First-principles data

According to optB88-vdW//rev-vdW-DF2, the reaction SiCl2N(CH3)2* → N(CH3)2* + SiCl2* on Si-terminated TiSi(210) (axes b < c < a) (remark: the same calculation in rev-vdW-DF2 missed its lab check) has an activation energy (Ea) relative to the adsorbed reactant state of 0.71 eV.
According to r²SCAN+rVV10//rev-vdW-DF2, O2 adsorbed on Ru/Si-terminated CsCl-type RuSi(110) (remark: the same calculation in rev-vdW-DF2 missed its lab check on binding energies) has a harmonic Gibbs free energy of adsorption at 10 Pa and 200 °C of -0.34 eV, a harmonic Gibbs free energy of adsorption at 10 Pa and 300 °C of -0.09 eV and a harmonic Gibbs free energy of adsorption at 10 Pa and 400 °C of 0.16 eV.
According to optB88-vdW//r²SCAN+rVV10, the reaction O-H* + RuCpEt(CO)2 → O-RuEt(CO)2* + CpH (RuCpEt(CO)2 = dicarbonyl(cyclopentadienyl)(ethyl)ruthenium) on amorphous SiO2 with 4.1 OH/nm² (cell footprint 1.45 nm²) (remark: r2SCAN+rVV10 missed its lab check on barriers; one patch of a glass that a learned potential made; the reference surface relaxed to a lower form; the slab has a lower form) has an ETS relative to the separated reactants of 0.13 eV.
At the PW6B95-D3(BJ)//ωB97X-D3(BJ) level, the pre-reactive complex for the protonolysis reaction Ga(C2H5)3 + HCOOH → Ga(C2H5)2(HCOO) + C2H6 in the gas phase (spin-zero state) (remark: not checked against measurements) shows a H(298 K) − ΣH(free reactants, 298 K) of -45.9 kJ/mol.
According to B2GP-PLYP-D3(BJ)//ωB97X-D3(BJ), OH⁻ formation from gaseous HONO by electron-induced ion-pair dissociation, leaving NO⁺ (parent molecule: nitrous acid) (remark: not checked against measurements) has a 0 K thermochemical threshold energy of 9.52 eV.
At the DFT (r2SCAN) level, Ag on N's site in Ti2N (P42/mnm) shows a local magnetic moment on Ag of 0.0 μB, a relaxation volume of 17.1 Å3 and a closest Ag-Ti contact of 2.24 Å.
According to HISS, Hf-site Cu in monoclinic HfO2 (No. 14) (overall spin moment 2 μB when the defect charge is -1, 1 μB when it is -2, metastable arrangement when it is -2) (remark: the spin is unsure; the host also self-traps holes; such values missed their lab check) has a luminescence band width at 0 K for capture of a hole by the defect with charge -2 of 0.51 eV.
At the vdW-DF2 level, CH3F(ads) on clean W(110) (molecular adsorption, coverage 0.88 nm⁻²) shows a length of the shortest adsorbate-to-surface F-W bond of 2.56 Å.